First-principles data

At the r²SCAN level, the neutral Al vacancy in AlCuPt (P-3m1, trigonal) (periodic cell with 36 atoms) shows a density of electronic states g(E) within roughly 0.4 eV on either side of the Fermi level of 0.330 states/eV per atom.
At the HSE level, La2Co3PtAs4 (P-4m2) shows a density of electronic states g(E) within roughly 0.4 eV on either side of the Fermi level of 0.295 states/eV per atom, a spin polarization near EF of -6.09 % and a maximum site-projected spin moment of 1.866 Bohr magnetons.
According to HSE, Li substituting for Pt in CoPt3 (Pm-3m) (1 in 24) has a density of electronic states g(E) within roughly 0.4 eV on either side of the Fermi level of 0.527 states/eV per atom, a spin polarization near EF of -10.52 %, a total spin moment per cell of 23.62 Bohr magnetons and a maximum site-projected spin moment of 2.498 Bohr magnetons.
At the GGA-PBEsol level, the neutral Cu vacancy in CuRh2Nb (P4/mmm, tetragonal) (periodic cell with 32 atoms) shows a density of electronic states g(E) within roughly 0.4 eV on either side of the Fermi level of 0.305 states/eV per atom.
According to HSE, the neutral O vacancy in zircon-type CrLuO4 (periodic cell with 36 atoms) has a density of electronic states g(E) within roughly 0.4 eV on either side of the Fermi level of 0.018 states/eV per atom, a total spin moment per cell of 8 Bohr magnetons and a maximum site-projected spin moment of 2.144 Bohr magnetons.
According to r²SCAN, a Co-for-Pd substitution in In4Pd3Pt (R3, rhombohedral) (1 out of 12) (remark: doubtful) has a density of electronic states g(E) within roughly 0.4 eV on either side of the Fermi level of 0.249 states/eV per atom.
According to r²SCAN, a Rb-for-Ba substitution in Bi3TiBa (P6_3/mmc, hexagonal) (1 out of 6) has a density of electronic states g(E) within roughly 0.4 eV on either side of the Fermi level of 0.595 states/eV per atom.
According to WC, a Hg-for-Al substitution (next to 6 Al and 6 Nb) in Al2Nb7HfC6 (P3m1, trigonal) (25% Hg-doped) has a density of electronic states g(E) within roughly 0.4 eV on either side of the Fermi level of 0.276 states/eV per atom.
According to r²SCAN+rVV10, an Ag-for-Pd substitution (site 2 of 2) in Pd4YP2 (C2/m, monoclinic) (1 out of 16) has a density of electronic states g(E) within roughly 0.4 eV on either side of the Fermi level of 0.370 states/eV per atom.
According to r²SCAN, As substituting for Si (next to 2 Si and 6 Zr) in ZrSi2 (C2/c) (1 in 20) has a density of electronic states g(E) within roughly 0.4 eV on either side of the Fermi level of 0.291 states/eV per atom.
According to GGA-PBEsol, In6Pt2PrLaMg2 (Pmm2, orthorhombic) has a density of electronic states g(E) within roughly 0.4 eV on either side of the Fermi level of 0.713 states/eV per atom, a spin polarization near EF of 65.69 %, a maximum site-projected spin moment of 2.129 Bohr magnetons and an enthalpy of mixing ΔH_mix from the Pmma end members MgLaPtIn3 and MgPrPtIn3 of -1.055 meV atom⁻¹.
According to GGA-PBEsol, a neutral Y antisite on the Co site in Co2Y2Mg3 (Cmmm, orthorhombic) (periodic cell with 35 atoms) has a density of electronic states g(E) within roughly 0.4 eV on either side of the Fermi level of 0.803 states/eV per atom, a spin polarization near EF of -4.98 %, a total spin moment per cell of 1.257 Bohr magnetons and a maximum site-projected spin moment of 0.382 Bohr magnetons.
According to r²SCAN+SOC, a neutral Ca-on-La antisite in Ca2La2Ru (P4/mmm) (30-atom cell) has a density of electronic states g(E) within roughly 0.4 eV on either side of the Fermi level of 0.882 states/eV per atom.
According to HSE, Sn substituting for Sb (4-fold site) in Ru9Zn7Sb8 (Fm-3m) (1 in 8) has a density of electronic states g(E) within roughly 0.4 eV on either side of the Fermi level of 0.525 states/eV per atom.
According to SOGGA, a neutral In antisite on the Se site in In3SbSe2 (I4/mmm, tetragonal) (periodic cell with 30 atoms) has a density of electronic states g(E) within roughly 0.4 eV on either side of the Fermi level of 0.311 states/eV per atom.
According to r²SCAN+D3(BJ)-ATM, a C-for-B substitution in Ti4BN2 (Cmcm, orthorhombic) (1 out of 6) has a density of electronic states g(E) within roughly 0.4 eV on either side of the Fermi level of 0.412 states/eV per atom.
According to r²SCAN, a Ge-for-Bi substitution (9-fold site) in Bi3Sr2 (C2/m, monoclinic) (1 out of 15) has a density of electronic states g(E) within roughly 0.4 eV on either side of the Fermi level of 0.377 states/eV per atom.
At the r²SCAN level, Rh9Nb2Sc (P4/mmm, tetragonal) shows a density of electronic states g(E) within roughly 0.4 eV on either side of the Fermi level of 0.750 states/eV per atom.
At the r²SCAN+D3(BJ)+SOC level, the neutral Au vacancy (site 2 of 5) in ordered Ba0.5Ca0.5Au5 (Pmmm, orthorhombic) (periodic cell with 24 atoms) shows a density of electronic states g(E) within roughly 0.4 eV on either side of the Fermi level of 0.345 states/eV per atom.
At the HISS level, a Mn-for-Cu substitution (site 1 of 4) in InCu8Mg3 (Cm, monoclinic) (1 out of 24) shows a density of electronic states g(E) within roughly 0.4 eV on either side of the Fermi level of 0.314 states/eV per atom, a spin polarization near EF of -0.85 % and a maximum site-projected spin moment of 4.287 Bohr magnetons.
According to LAK, Cd substituting for Mg in MgHf2C (P63/mmc) (1 in 8) has a density of electronic states g(E) within roughly 0.4 eV on either side of the Fermi level of 0.525 states/eV per atom.
At the HSE level, In5CoYb (P4/mmm, tetragonal) (remark: doubtful) shows a density of electronic states g(E) within roughly 0.4 eV on either side of the Fermi level of 0.361 states/eV per atom.
At the optPBE-vdW level, Zn3AuMg2 (R-3m, rhombohedral) shows a density of electronic states g(E) within roughly 0.4 eV on either side of the Fermi level of 0.247 states/eV per atom.
At the HSE level, the neutral Ni vacancy (5-fold site) in Ni3La2MgSb4 (P-4m2, tetragonal) (periodic cell with 30 atoms) shows a density of electronic states g(E) within roughly 0.4 eV on either side of the Fermi level of 0.283 states/eV per atom.
According to r²SCAN, a Pd-for-Ni substitution (next to 1 Mn and 7 Zn) in Zn2Ni3Mn (P-3m1, trigonal) (1 out of 18) has a density of electronic states g(E) within roughly 0.4 eV on either side of the Fermi level of 0.401 states/eV per atom, a spin polarization near EF of -13.63 %, a total spin moment per cell of 30.51 Bohr magnetons and a maximum site-projected spin moment of 3.707 Bohr magnetons.
According to r²SCAN, a Sb-for-Ta substitution (next to 13 Ta and 1 Te) in a sheet of Ta5Te2 (1 out of 20) has a density of electronic states g(E) within roughly 0.4 eV on either side of the Fermi level of 0.567 states/eV per atom.
At the r²SCAN+rVV10 level, a Ni-for-Pd substitution in Cu2PdHf2 (P4/mbm, tetragonal) (1 out of 6) shows a density of electronic states g(E) within roughly 0.4 eV on either side of the Fermi level of 0.707 states/eV per atom.
According to GGA-PBEsol, a neutral Se antisite on the I site (site 1 of 2) in PdBa4SeI2 (P2/m, monoclinic) (periodic cell with 32 atoms) has a density of electronic states g(E) within roughly 0.4 eV on either side of the Fermi level of 0.686 states/eV per atom.
At the LDA level, ZrTiPd (P4/mmm) shows a density of electronic states g(E) within roughly 0.4 eV on either side of the Fermi level of 0.807 states/eV per atom.
At the SCAN+rVV10 level, Cd substituting for Ca in CaCu3 (R-3m) (1 in 8) shows a density of electronic states g(E) within roughly 0.4 eV on either side of the Fermi level of 0.378 states/eV per atom.
According to r²SCAN, O substituting for B in Cr2B (I4/mcm) (12.5% O) has a density of electronic states g(E) within roughly 0.4 eV on either side of the Fermi level of 0.791 states/eV per atom.
At the r²SCAN level, La8AsP3Te4 (R-3m, rhombohedral) shows a density of electronic states g(E) within roughly 0.4 eV on either side of the Fermi level of 0.412 states/eV per atom.